Calculated properties

Compound & Symmetry & Functional & Result \\
\hline
Pb4Sn2Ta2O13 & Imm2 & DFT (r2SCAN) & electron density of states mass 0.35 m_e; effective density of conduction states at 300 K 5.3e+18 per cm³; distance to the next conduction band 2.02 eV; hole mass 1.9 m_e; hole density of states mass 4.5 m_e; effective density of valence states at 300 K 2.4e+20 per cm³ \\
triclinic C$_{5}$H$_{5}$N$_{2}$NaO$_{4}$ & P$\bar{1}$, no. 2 & r²SCAN+rVV10 & field gradient Vzz (Na) 0.27 ×10²¹ V/m²; field gradient's asymmetry (Na) 0.93; quadrupole coupling size (Na) 0.673 MHz; highest NQR line (Na) 0.382 MHz \\